Computed values

formula  space group  functional  reflectance (450 nm) [%]  reflectance (550 nm) [%]  reflectance (633 nm) [%]  reflectance (650 nm) [%]
Y3ReB7  Cmcm  DFT (r2SCAN)  37  41  41  41
AuCuSi$_2$Y  I-4m2  DFT (r2SCAN)  47  45  50  51
CaAg7Zn5  Imm2  DFT (r2SCAN)  76  79  82  82
Mg3Cu5  Cmmm  DFT (r2SCAN)  71  62  69  74
Rb₄LiCd₃F₁₂  Im-3m, No. 229  DFT (r2SCAN)  1  2  2  2
GeIn$_5$La$_6$  Cmmm  DFT (r2SCAN)  56  60  58  58
YB6  Pm-3m  DFT (r2SCAN)  27  15  6  15
Ni4As  I4/m  DFT (r2SCAN)  48  55  59  60